DFT results

diamond cubic silicon, substitutional nitrogen neighboring substitutional carbon (N_Si–C_Si), net spin 1 μB at charge 0 and 0 μB at charge -1 | DD-r2SCAN | mass-weighted displacement ΔQ between the charge states (0/-1) 0.85 amu^½ Å | largest displacement of an atom between the charge states (0/-1) 0.07 Å
2H-aluminum nitride, vacant aluminum site neighboring a scandium dopant on an aluminum site (Va_Al–Sc_Al), net spin 3 μB at charge 0 and 2 μB at charge -1 | HISS (remark: the spin is unsure) | mass-weighted displacement ΔQ between the charge states (0/-1) 1.86 amu^½ Å | largest displacement of an atom between the charge states (0/-1) 0.17 Å
4H-silicon carbide [P6_3mc, hexagonal], magnesium dopant on a silicon site neighboring a boron dopant on a silicon site (Mg_Si–B_Si), on the quasi-cubic site of Si and the quasi-cubic site of Si, net spin 2 μB at charge -1 and 1 μB at charge -2 | r²SCAN (remark: the spin is unsure) | mass-weighted displacement ΔQ between the charge states (-1/-2) 0.62 amu^½ Å | largest displacement of an atom between the charge states (-1/-2) 0.05 Å
alpha-quartz silica, hydrogen interstitial neighboring a germanium dopant on a silicon site (H_i–Ge_Si), net spin 0 μB at charge +1 and 1 μB at charge 0 | HSE (remark: it has rearranged away from the named sites; one charge is never the lowest (negative U)) | mass-weighted displacement ΔQ between the charge states (+1/0) 9.25 amu^½ Å | largest displacement of an atom between the charge states (+1/0) 0.96 Å